Sr2PtGe (P21/m), (103) surface, ending in Sr0.5Pt0.5Ge0.5 (out of Sr2PtGe) over Sr1.5Pt0.5Ge0.5 (out of Sr2PtGe) and Sr2PtGe by r2SCAN => tensile surface stress averaged over directions 0.4 N/m